Formula; Space group; System; Method; Calculated widest gap near the Fermi level [eV]; Calculated gap between filled and empty levels [eV]
orthorhombic ordered WS0.5Se1.5; Imm2; neutral missing Se atom (v(Se)) (site 3 of 3), 24 atoms per supercell; B1WC; 1.420; 1.420